r2SCAN+rVV10 gives a W atom (bonded to 4 N) of intact adsorbed W(NtBu)2(NMe2)2 on bare Cu(111) (coverage 0.67 per nm²) a distance from W to its nearest bonded N neighbour of 1.76 Å, a maximum W–N bond length of 2.06 Å and a height above the topmost non-hydrogen atom of the adsorbate-free surface of 2.8 Å. r2SCAN+rVV10 gives a W atom (in C10H24N3W; bonded to 3 N, and to 2 O of the surface) of the adsorbed product of the step O-H* + W(NtBu)2(NMe2)2 → O-W(NtBu)2(NMe2)* + HNMe2 on hydroxylated monoclinic HfO2(-111), with 2.3 terminal OH and 2.3 bridging OH per nm² (coverage 0.76 per nm²) (remark: the product may have lower forms) a distance from W to its nearest bonded N neighbour of 1.75 Å, a maximum W–N bond length of 2.08 Å, a minimum adsorbate–substrate bond length d(W–O) of 1.86 Å, a largest W(adsorbate)–O(surface) bond distance of 2.18 Å and a height above the topmost non-hydrogen atom of the adsorbate-free surface of 0.8 Å.